First-principles data

Q: What does r²SCAN+rVV10 give for a 6-atom Ta cluster on bare cubic TaN(100), distorted (lowest form found, unreacted with the surface) (remark: this method missed its lab check; rests on an intact structure that is metastable against reacting with the surface; the slab's magnetism may be an artefact; a soft, vacancy-free slab, unlike the real crystal)?
A: The −E_form per atom of the adsorbed cluster, relative to isolated adatoms (positive = stable) is 1.91 eV, the detachment energy of one atom to an isolated adatom is 2.95 eV, the formation energy per atom relative to the bulk metal is 1.30 eV, the energy released per atom on forming the adsorbed cluster from free gas-phase atoms (positive if exothermic) is 7.01 eV, the fragmentation energy into adsorbed clusters of 4 and 2 atoms is 2.86 eV and the fragmentation energy into adsorbed clusters of 3 and 3 atoms is 4.06 eV.

Q: What does rev-vdW-DF2 give for the Ir_3 cluster on NH2/H-terminated Si(100)-(2×1) (one NH2 and one H per dimer, all NH2 on the same side of the dimer row) (lowest-energy configuration found, surface reaction allowed) (remark: the same calculation in r2SCAN+rVV10 missed its lab check; an atom lies within the surface; may include a change of the surface itself; it reacts with the surface, and a lower structure may well be missing)?
A: The −E_form per atom of the adsorbed cluster, relative to isolated adatoms (positive = stable) is 0.53 eV.

Q: What does DFT (PBEsol) give for Cu_4 cluster supported on a MoS2 monolayer (most stable structure located, not reacted with the substrate) (remark: the same calculation in r2SCAN+rVV10 missed its lab check)?
A: The −E_form per atom of the adsorbed cluster, relative to isolated adatoms (positive = stable) is 0.61 eV, the detachment energy of one atom to an isolated adatom is 1.05 eV, the formation energy per atom relative to the bulk metal is 1.67 eV, the energy released per atom on forming the adsorbed cluster from free gas-phase atoms (positive if exothermic) is 2.41 eV and the fragmentation energy into adsorbed clusters of 2 and 2 atoms is 1.32 eV.

Task: estimate the HSE06+D3(BJ)//r²SCAN+rVV10 result for a 4-atom Ni cluster on a single sheet of h-BN (most stable structure located, not reacted with the substrate) (remark: the same calculation in r2SCAN+rVV10 missed its lab check).
Answer: −E_form per atom of the adsorbed cluster, relative to isolated adatoms (positive = stable) 1.37 eV, energy released per atom on forming the adsorbed cluster from free gas-phase atoms (positive if exothermic) 1.60 eV and fragmentation energy into adsorbed clusters of 2 and 2 atoms 1.61 eV

Task: estimate the r²SCAN+rVV10 result for Sn_3 cluster on the clean Ti-terminated TiN(111) surface (most stable structure located, not reacted with the substrate) (remark: this method missed its lab check; a much lower form may have been missed; the program warned about an electronic state; the slab's magnetism may be an artefact).
Answer: −E_form per atom of the adsorbed cluster, relative to isolated adatoms (positive = stable) 0.15 eV, detachment energy of one atom to an isolated adatom 0.14 eV and energy released per atom on forming the adsorbed cluster from free gas-phase atoms (positive if exothermic) 4.68 eV

Q: What does rev-vdW-DF2 give for W_2 cluster supported on a WSe2 monolayer (most stable structure located, not reacted with the substrate) (remark: the same calculation in r2SCAN+rVV10 missed its lab check; rests on an intact structure that is metastable against reacting with the surface)?
A: The −E_form per atom of the adsorbed cluster, relative to isolated adatoms (positive = stable) is 2.08 eV, the detachment energy of one atom to an isolated adatom is 4.16 eV, the formation energy per atom relative to the bulk metal is 5.32 eV and the energy released per atom on forming the adsorbed cluster from free gas-phase atoms (positive if exothermic) is 3.41 eV.

Task: estimate the DFT (PBEsol) result for Cu6 adsorbed on CH3-terminated α-cristobalite SiO2(101) (4.9 Si-CH3/nm²) (most stable structure located, not reacted with the substrate) (remark: the same calculation in r2SCAN+rVV10 missed its lab check; a lower flat form between the capping groups may have been missed; a cluster changed between flat and heaped in this method).
Answer: −E_form per atom of the adsorbed cluster, relative to isolated adatoms (positive = stable) 1.95 eV, detachment energy of one atom to an isolated adatom 2.95 eV, formation energy per atom relative to the bulk metal 1.78 eV, energy released per atom on forming the adsorbed cluster from free gas-phase atoms (positive if exothermic) 2.30 eV, fragmentation energy into adsorbed clusters of 4 and 2 atoms 2.45 eV and fragmentation energy into adsorbed clusters of 3 and 3 atoms 3.49 eV

Q: What does r²SCAN+rVV10 give for a cluster of 3 Ni atoms on the bare GaN(10-10) surface (most stable structure located, not reacted with the substrate) (remark: this method missed its lab check)?
A: The −E_form per atom of the adsorbed cluster, relative to isolated adatoms (positive = stable) is 0.74 eV, the detachment energy of one atom to an isolated adatom is 0.88 eV, the formation energy per atom relative to the bulk metal is 1.32 eV and the energy released per atom on forming the adsorbed cluster from free gas-phase atoms (positive if exothermic) is 3.52 eV.

Q: What does rev-vdW-DF2 give for a 2-atom Cu nanocluster on a single-layer 1T-HfS2 nanosheet (most stable structure located, not reacted with the substrate) (remark: the same calculation in r2SCAN+rVV10 missed its lab check)?
A: The −E_form per atom of the adsorbed cluster, relative to isolated adatoms (positive = stable) is -0.31 eV, the detachment energy of one atom to an isolated adatom is -0.62 eV, the formation energy per atom relative to the bulk metal is 1.32 eV and the energy released per atom on forming the adsorbed cluster from free gas-phase atoms (positive if exothermic) is 2.28 eV.

Task: estimate the RPBE result for adsorbed Ag cluster of size n = 5 on Ru(0001) (most stable structure located, not reacted with the substrate) (remark: the same calculation in r2SCAN+rVV10 missed its lab check).
Answer: −E_form per atom of the adsorbed cluster, relative to isolated adatoms (positive = stable) 0.05 eV, detachment energy of one atom to an isolated adatom 0.09 eV, formation energy per atom relative to the bulk metal -0.17 eV, energy released per atom on forming the adsorbed cluster from free gas-phase atoms (positive if exothermic) 2.19 eV and fragmentation energy into adsorbed clusters of 3 and 2 atoms 0.11 eV

Task: estimate the DFT (PBEsol) result for In_4 on hydroxylated α-Al2O3(0001) (15.3 bridging OH nm⁻²) (most stable structure located, not reacted with the substrate) (remark: the same calculation in r2SCAN+rVV10 missed its lab check).
Answer: −E_form per atom of the adsorbed cluster, relative to isolated adatoms (positive = stable) 0.84 eV, detachment energy of one atom to an isolated adatom 1.59 eV, energy released per atom on forming the adsorbed cluster from free gas-phase atoms (positive if exothermic) 1.71 eV and fragmentation energy into adsorbed clusters of 2 and 2 atoms 1.96 eV

Task: estimate the RPBE result for a 3-atom Mo cluster on Pt(111) (lowest form found, unreacted with the surface) (remark: the same calculation in r2SCAN+rVV10 missed its lab check).
Answer: −E_form per atom of the adsorbed cluster, relative to isolated adatoms (positive = stable) 0.38 eV, detachment energy of one atom to an isolated adatom 0.92 eV, formation energy per atom relative to the bulk metal 0.97 eV and energy released per atom on forming the adsorbed cluster from free gas-phase atoms (positive if exothermic) 4.68 eV